| compound | system | method | remark | result |
|---|---|---|---|---|
| 8-formula-unit perovskite BaZrO3 cell containing 1 Mg in place of Zr and 1 vacant O site | zero-stress geometry with Cm symmetry, lowest-energy atomic arrangement found, axes chosen so that apc ≤ bpc ≤ cpc | LDA | not checked against measurements | lattice constant a 4.129 Å; lattice constant b 4.129 Å; lattice constant c 4.140 Å; volume per formula unit 70.58 Å³; mean bond angle at the anions that join octahedra 169.5 degrees; largest deviation of a cell angle from 90° 0.1 degrees |
| zinc blende AlN co-doped with 4.17% Ca and 4.17% Sn on the cation sites | fully relaxed, single Al44Ca2Sn2N48 SQS | r²SCAN | not checked against measurements | lattice constant a 4.429 Å |
| polar orthorhombic (Pca21) HfO2 with Sr on 6.25% of the cation sites and Ta on 12.5% of the cation sites | fully relaxed, single Hf26Ta4Sr2O64 SQS | r²SCAN+rVV10 | not checked against measurements | lattice constant a 5.247 Å; lattice constant b 5.032 Å; lattice constant c 5.088 Å |
| AlN:Mg (layered hexagonal, planarity enforced, Mg = 12.5% of cations, compensating V_N = 4.17% of N sites) | fully relaxed, single Al42Mg6N46 SQS | r²SCAN+rVV10 | not checked against measurements | lattice constant a 3.333 Å; lattice constant c 4.151 Å |